DFT results

formula  case  theory  remark  result
bare molybdenum(110)  HfCl4 adsorbed on a full inhibitor layer of 3-hexyne (bound by hexyne → C6H9* + ½ H2; 3.3 per nm²), cell footprint 1.54 nm²  transition-state theory on r2SCAN+rVV10  not checked against measurements; with estimated vibrations  kB T² d ln k_des/dT for molecular desorption at 250 °C 0.41 eV; log₁₀ of the Arrhenius prefactor for desorption of the intact molecule, in s⁻¹, at 250 °C 16.5; log10 of the first-order rate constant for molecular desorption in s⁻¹ at 150 °C 11.6; log10 of the first-order rate constant for molecular desorption in s⁻¹ at 250 °C 12.5
bare TiN(100)  bis(ethylcyclopentadienyl)ruthenium adsorbed on a full inhibitor layer of acetic acid (bound by AcOH → C2H3O2* + ½ H2; 5.6 per nm²), less one molecule per cell,, 1.78 nm² cell  transition-state theory on rev-vdW-DF2//r2SCAN+rVV10  not checked against measurements; its electronic state is in doubt; with estimated vibrations  kB T² d ln k_des/dT for molecular desorption at 250 °C 0.94 eV; log10 of the first-order rate constant for molecular desorption in s⁻¹ at 150 °C 7.0; log10 of the first-order rate constant for molecular desorption in s⁻¹ at 250 °C 9.2; log10 of the first-order rate constant for molecular desorption in s⁻¹ at 350 °C 10.6
amorphous HfO2 with no terminating surface groups  MoO2Cl2 adsorbed on a full inhibitor layer of butanethiol (bound by BuSH → C4H9S* + H*; 0.8 per nm²), cell footprint 1.19 nm²  transition-state theory on HSE06-D3(BJ)//r2SCAN+rVV10  not checked against measurements; one patch of a glass that a learned potential made; with estimated vibrations  kB T² d ln k_des/dT for molecular desorption at 400 °C 2.55 eV; log10 of the first-order rate constant for molecular desorption in s⁻¹ at 250 °C -6.0; log10 of the first-order rate constant for molecular desorption in s⁻¹ at 400 °C -0.5; log10 of the first-order rate constant for molecular desorption in s⁻¹ at 550 °C 3.0
bare tungsten(110)  ZrCl4 adsorbed on a full inhibitor layer of butanethiol (bound by BuSH → C4H9* + S* + ½ H2; 2.7 per nm²), cell footprint 1.48 nm²  transition-state theory on r2SCAN+rVV10  not checked against measurements; with estimated vibrations  kB T² d ln k_des/dT for molecular desorption at 250 °C 0.82 eV; log₁₀ of the Arrhenius prefactor for desorption of the intact molecule, in s⁻¹, at 250 °C 17.7; log10 of the first-order rate constant for molecular desorption in s⁻¹ at 150 °C 7.8; log10 of the first-order rate constant for molecular desorption in s⁻¹ at 250 °C 9.7; log10 of the first-order rate constant for molecular desorption in s⁻¹ at 350 °C 11.0